Simulation summary

Crystal  System  Method  Remark  Point-defect segregation energy from bulk MoSi2 (negative if exothermic) [eV]
diffusion of the Si vacancy along the (211) twin boundary in C11b MoSi2  -  r²SCAN  not checked against measurements  -1.43
diffusion of the Si vacancy along the coincidence interface of tetragonal MoSi2(110) with β-Si3N4(0001)  matched at 3:1 surface cells, rotated by 29.9°, Si3N4 strained by 3.1% and 2.8%  GGA-PBEsol  the same calculation in r2SCAN missed its lab check; an idealized interface  -0.49